Calculated properties

PBE0@PBE run on Na₅AuO₂S in P4/mmm, under biaxial strain of -2.4% in the (001) plane finished: computed direct gap Eg,dir = 4.330 eV
r2SCAN run on Cs₂LiFe₃F₁₂ (cesium lithium iron fluoride) in C2/m finished: largest single-site spin moment (m_max) = 4.280 Bohr magnetons
PBEsol run on LiSbHf₂O₆ in I4̄2m finished: hole effective mass (harmonic mean over directions) = 1.392 m_e
PW91 run on Ti₃Mo₃C₄Si₂ in P3m1 finished: DOS near EF (about ±0.4 eV) = 0.495 states/eV per atom